Within SOGGA, SnPb₄SeTe₄ (space group R3̄m) (remark: doubtful: it includes the strain energy of another functional's geometry) is found to have an energy of formation of -0.4 eV/atom.